Simulation summary

Q: What does a mean-field microkinetic model on optB88-vdW//rev-vdW-DF2 (worse than guessing on published processes) give for thermal ALD of Ni on Ni(111) from Ni(Me-amd)2, then NH3 (doses: 10 Pa for 2 s then 100 Pa for 10 s, with 5 s purges, Me-amd: N,N'-dimethylacetamidinate) (remark: this model missed its lab check; the model has no sink for the precursor's carbon, so any that stays limits growth; no sign that the precursor is stable; saturation is unsure, as dense layers rebuild the surface)?
A: The upper temperature limit of the ALD window (scanned from 50 to 400 °C) is 400 °C.

Q: What does a mean-field microkinetic model on RPBE//rev-vdW-DF2 (worse than guessing on published processes) give for thermal-mode ALD Ru on Ru(10-11) (precursor: Ru(CH2C(CH3)C(CH3)CH2)(CO)3, co-reactant: O2) (doses: 10 Pa for 2 s then 100 Pa for 10 s, with 5 s purges, dmbd: 2,3-dimethylbutadiene) (remark: this model missed its lab check; the precursor already loosens a ligand as it lands; the model has no sink for the precursor's carbon, so any that stays limits growth; no sign that the precursor is stable; saturation is unsure, as dense layers rebuild the surface)?
A: The upper temperature limit of the ALD window (scanned from 50 to 400 °C) is 400 °C.

Task: estimate the result of a mean-field microkinetic model on r2SCAN+rVV10//rev-vdW-DF2 (worse than guessing on published processes) for thermal ALD of Rh on Rh(211) from Rh(acac)3, then O3, then H2 (doses: 10 Pa for 2 s then 100 Pa for 10 s then 100 Pa for 10 s, with 5 s purges, acac: acetylacetonate) (remark: this model missed its lab check; every site acts as a step edge in the model; the model has no sink for the precursor's carbon, so any that stays limits growth; no sign that the precursor is stable; saturation is unsure, as dense layers rebuild the surface; the slab's lower magnetic state isn't used).
Answer: upper temperature limit of the ALD window (scanned from 50 to 400 °C) 400 °C